Calculated properties

Q: What does transition-state theory with Eckart tunneling on CCSD(T)//ωB97X-D3(BJ) give for the homogeneous gas reaction in which AlF3 and SiH2I2 swap ligands to yield AlF2I and SiH2FI (remark: not checked against measurements; overstated, as the saddle lies below the reactants; its basis overbinds saddles with such heavy atoms, so the barrier is probably too low)?
A: The log10 of the high-pressure-limit rate constant (cm³ molecule⁻¹ s⁻¹) at 100 °C is -14.9, the log10 of the high-pressure-limit rate constant (cm³ molecule⁻¹ s⁻¹) at 200 °C is -14.8, the log10 of the high-pressure-limit rate constant (cm³ molecule⁻¹ s⁻¹) at 300 °C is -14.7 and the log10 of the high-pressure-limit rate constant (cm³ molecule⁻¹ s⁻¹) at 400 °C is -14.6.

Task: estimate the transition-state theory with Eckart tunneling on CCSD(T)//ωB97X-D3(BJ) result for the abstraction NiCl2(g) + H(g) → NiCl(g) + HCl(g) (remark: not checked against measurements; in ωB97M-V at 300 °C it's limited by collisions, so only an upper bound; overstated, as the saddle lies below the reactants; its basis overbinds saddles with such heavy atoms, so the barrier is probably too low).
Answer: log10 of the high-pressure-limit rate constant (cm³ molecule⁻¹ s⁻¹) at 100 °C -8.7, log10 of the high-pressure-limit rate constant (cm³ molecule⁻¹ s⁻¹) at 200 °C -8.6, log10 of the high-pressure-limit rate constant (cm³ molecule⁻¹ s⁻¹) at 300 °C -8.6 and log10 of the high-pressure-limit rate constant (cm³ molecule⁻¹ s⁻¹) at 400 °C -8.5

Task: estimate the transition-state theory with Eckart tunneling on ωB97M-V//ωB97X-D3(BJ) result for the homogeneous gas-phase protolytic reaction between TaCl5 and CH3OH producing Ta(CH3O)Cl4 and HCl (remark: this method missed its lab check on rates; overstated, as the saddle lies below the reactants).
Answer: log10 of the high-pressure-limit rate constant (cm³ molecule⁻¹ s⁻¹) at 100 °C -12.6, log10 of the high-pressure-limit rate constant (cm³ molecule⁻¹ s⁻¹) at 200 °C -12.9, log10 of the high-pressure-limit rate constant (cm³ molecule⁻¹ s⁻¹) at 300 °C -13.0 and log10 of the high-pressure-limit rate constant (cm³ molecule⁻¹ s⁻¹) at 400 °C -13.0

Task: estimate the transition-state theory with Eckart tunneling on PBE0-D3(BJ)//ωB97X-D3(BJ) result for the gas-phase silylation Hf(N(CH3)2)4 + SiH4 → Hf(N(CH3)2)3(SiH3) + HN(CH3)2 (remark: not checked against measurements).
Answer: log10 of the high-pressure-limit rate constant (cm³ molecule⁻¹ s⁻¹) at 100 °C -25.6, log10 of the high-pressure-limit rate constant (cm³ molecule⁻¹ s⁻¹) at 200 °C -22.9, log10 of the high-pressure-limit rate constant (cm³ molecule⁻¹ s⁻¹) at 300 °C -21.1 and log10 of the high-pressure-limit rate constant (cm³ molecule⁻¹ s⁻¹) at 400 °C -19.8

Q: What does transition-state theory with Eckart tunneling on CCSD(T)//ωB97X-D3(BJ) give for the gas-phase silylation reaction CuCl + SiHCl3 → Cu(SiCl3) + HCl (remark: not checked against measurements; its basis overbinds saddles with such heavy atoms, so the barrier is probably too low)?
A: The log10 of the high-pressure-limit rate constant (cm³ molecule⁻¹ s⁻¹) at 100 °C is -24.8, the log10 of the high-pressure-limit rate constant (cm³ molecule⁻¹ s⁻¹) at 200 °C is -22.3, the log10 of the high-pressure-limit rate constant (cm³ molecule⁻¹ s⁻¹) at 300 °C is -20.6 and the log10 of the high-pressure-limit rate constant (cm³ molecule⁻¹ s⁻¹) at 400 °C is -19.4.

Q: What does transition-state theory with Eckart tunneling on r2SCAN-D4//ωB97X-D3(BJ) give for the gas-phase insertion SnCl4 + SiCl2 → Sn(SiCl3)Cl3 (remark: the same calculation in ωB97M-V missed its lab check on rates; overstated, as the saddle lies below the reactants; may be far slower at low pressure)?
A: The log10 of the high-pressure-limit rate constant (cm³ molecule⁻¹ s⁻¹) at 100 °C is -11.7, the log10 of the high-pressure-limit rate constant (cm³ molecule⁻¹ s⁻¹) at 200 °C is -12.4, the log10 of the high-pressure-limit rate constant (cm³ molecule⁻¹ s⁻¹) at 300 °C is -12.8 and the log10 of the high-pressure-limit rate constant (cm³ molecule⁻¹ s⁻¹) at 400 °C is -13.0.

Task: estimate the transition-state theory with Eckart tunneling on ωB97M-V//ωB97X-D3(BJ) result for the gas-phase reaction HfCpCl3 + cyclo[OSiH2OSiH2OSiH2] → Hf(OSiH2OSiH2OSiH2Cl)CpCl2 (second reactant: a molecular model of a siloxane ring of three Si; surface modeled: silica) (remark: not checked against measurements).
Answer: log10 of the high-pressure-limit rate constant (cm³ molecule⁻¹ s⁻¹) at 100 °C -23.8, log10 of the high-pressure-limit rate constant (cm³ molecule⁻¹ s⁻¹) at 200 °C -22.2, log10 of the high-pressure-limit rate constant (cm³ molecule⁻¹ s⁻¹) at 300 °C -21.1 and log10 of the high-pressure-limit rate constant (cm³ molecule⁻¹ s⁻¹) at 400 °C -20.4

Task: estimate the transition-state theory with Eckart tunneling on ωB97M-V//ωB97X-D3(BJ) result for the gas-phase reaction of Ta((CH3)3CN)(N(CH3)2)3 with N2H4 to form the addition product Ta((CH3)3CNH)(N(CH3)2)3(NH2NH) (remark: not checked against measurements; may be far slower at low pressure).
Answer: log10 of the high-pressure-limit rate constant (cm³ molecule⁻¹ s⁻¹) at 100 °C -21.5, log10 of the high-pressure-limit rate constant (cm³ molecule⁻¹ s⁻¹) at 200 °C -20.2, log10 of the high-pressure-limit rate constant (cm³ molecule⁻¹ s⁻¹) at 300 °C -19.2 and log10 of the high-pressure-limit rate constant (cm³ molecule⁻¹ s⁻¹) at 400 °C -18.5

Task: estimate the transition-state theory with Eckart tunneling on ωB97M-V//ωB97X-D3(BJ) result for the gas-phase reaction RuO4 + SiH(OSiH3)3 → RuO2(OSi(OSiH3)3)(OH) (second reactant: a molecular model of a hydride; surface modeled: silica) (remark: not checked against measurements).
Answer: log10 of the high-pressure-limit rate constant (cm³ molecule⁻¹ s⁻¹) at 100 °C -18.9, log10 of the high-pressure-limit rate constant (cm³ molecule⁻¹ s⁻¹) at 200 °C -17.9, log10 of the high-pressure-limit rate constant (cm³ molecule⁻¹ s⁻¹) at 300 °C -17.2 and log10 of the high-pressure-limit rate constant (cm³ molecule⁻¹ s⁻¹) at 400 °C -16.7

Task: estimate the transition-state theory with Eckart tunneling on ωB97M-V//ωB97X-D3(BJ) result for the homogeneous gas-phase protolytic reaction between ZnCl2 and HCOOH producing Zn(HCOO)Cl and HCl (remark: this method missed its lab check on rates).
Answer: log10 of the high-pressure-limit rate constant (cm³ molecule⁻¹ s⁻¹) at 100 °C -14.9, log10 of the high-pressure-limit rate constant (cm³ molecule⁻¹ s⁻¹) at 200 °C -14.5, log10 of the high-pressure-limit rate constant (cm³ molecule⁻¹ s⁻¹) at 300 °C -14.2 and log10 of the high-pressure-limit rate constant (cm³ molecule⁻¹ s⁻¹) at 400 °C -14.0

Task: estimate the transition-state theory with Eckart tunneling on PBE0-D3(BJ)//ωB97X-D3(BJ) result for the gas-phase reaction MoO2Br2 + SiH(OSiH3)3 → MoH(O)(OSi(OSiH3)3)Br2 (second reactant: a molecular model of a hydride; surface modeled: silica) (remark: not checked against measurements).
Answer: log10 of the high-pressure-limit rate constant (cm³ molecule⁻¹ s⁻¹) at 100 °C -24.4, log10 of the high-pressure-limit rate constant (cm³ molecule⁻¹ s⁻¹) at 200 °C -22.7, log10 of the high-pressure-limit rate constant (cm³ molecule⁻¹ s⁻¹) at 300 °C -21.6 and log10 of the high-pressure-limit rate constant (cm³ molecule⁻¹ s⁻¹) at 400 °C -20.8

Task: estimate the transition-state theory with Eckart tunneling on r2SCAN-D4//ωB97X-D3(BJ) result for the homogeneous gas-phase protolytic reaction between SiH(CH3)3 and HI producing SiI(CH3)3 and H2 (remark: the same calculation in ωB97M-V missed its lab check on rates).
Answer: log10 of the high-pressure-limit rate constant (cm³ molecule⁻¹ s⁻¹) at 100 °C -28.1, log10 of the high-pressure-limit rate constant (cm³ molecule⁻¹ s⁻¹) at 200 °C -24.9, log10 of the high-pressure-limit rate constant (cm³ molecule⁻¹ s⁻¹) at 300 °C -22.8 and log10 of the high-pressure-limit rate constant (cm³ molecule⁻¹ s⁻¹) at 400 °C -21.2

Q: What does transition-state theory with Eckart tunneling on r2SCAN-D4//ωB97X-D3(BJ) (ωB97X-V for some structures) give for the homogeneous gas reaction in which MoOF4 and AlH(CH3)2 swap ligands to yield MoH(O)F3 and Al(CH3)2F (remark: not checked against measurements; in ωB97M-V at 300 °C it's limited by collisions, so only an upper bound; overstated, as the saddle lies below the reactants)?
A: The log10 of the high-pressure-limit rate constant (cm³ molecule⁻¹ s⁻¹) at 100 °C is -9.5, the log10 of the high-pressure-limit rate constant (cm³ molecule⁻¹ s⁻¹) at 200 °C is -9.4, the log10 of the high-pressure-limit rate constant (cm³ molecule⁻¹ s⁻¹) at 300 °C is -9.4 and the log10 of the high-pressure-limit rate constant (cm³ molecule⁻¹ s⁻¹) at 400 °C is -9.4.

Task: estimate the transition-state theory with Eckart tunneling on CCSD(T)//ωB97X-D3(BJ) result for the gas-phase oxidative addition of CH3OH to CuCl to form CuH(CH3O)Cl (remark: the same calculation in ωB97M-V missed its lab check on rates; needs a change of spin, so may be far slower; may be far slower at low pressure; the pair may be trapped as a complex; a path in another spin may be far faster; its basis overbinds saddles with such heavy atoms, so the barrier is probably too low).
Answer: log10 of the high-pressure-limit rate constant (cm³ molecule⁻¹ s⁻¹) for the triplet pathway at 100 °C -50.2, log10 of the high-pressure-limit rate constant (cm³ molecule⁻¹ s⁻¹) for the triplet pathway at 200 °C -42.3, log10 of the high-pressure-limit rate constant (cm³ molecule⁻¹ s⁻¹) for the triplet pathway at 300 °C -37.0 and log10 of the high-pressure-limit rate constant (cm³ molecule⁻¹ s⁻¹) for the triplet pathway at 400 °C -33.3

Q: What does transition-state theory with Eckart tunneling on PBE0-D3(BJ)//ωB97X-D3(BJ) give for the gas-phase reaction Si(CH3)2(N(CH3)2)2 + SiH(OSiH3)3 → Si(CH3)2(N(CH3)2)(Si(OSiH3)3) + HN(CH3)2 (second reactant: a molecular model of a hydride; surface modeled: silica) (remark: not checked against measurements)?
A: The log10 of the high-pressure-limit rate constant (cm³ molecule⁻¹ s⁻¹) at 100 °C is -41.3, the log10 of the high-pressure-limit rate constant (cm³ molecule⁻¹ s⁻¹) at 200 °C is -36.0, the log10 of the high-pressure-limit rate constant (cm³ molecule⁻¹ s⁻¹) at 300 °C is -32.5 and the log10 of the high-pressure-limit rate constant (cm³ molecule⁻¹ s⁻¹) at 400 °C is -30.0.

Task: estimate the transition-state theory with Eckart tunneling on PW6B95-D3(BJ)//ωB97X-D3(BJ) result for the gas-phase reaction WCl5 + SiH(OSiH3)3 → WHCl4 + SiCl(OSiH3)3 (second reactant: a molecular model of a hydride; surface modeled: silica) (remark: not checked against measurements; strong spin-orbit coupling is left out).
Answer: log10 of the high-pressure-limit rate constant (cm³ molecule⁻¹ s⁻¹) at 100 °C -20.8, log10 of the high-pressure-limit rate constant (cm³ molecule⁻¹ s⁻¹) at 200 °C -19.8, log10 of the high-pressure-limit rate constant (cm³ molecule⁻¹ s⁻¹) at 300 °C -19.1 and log10 of the high-pressure-limit rate constant (cm³ molecule⁻¹ s⁻¹) at 400 °C -18.5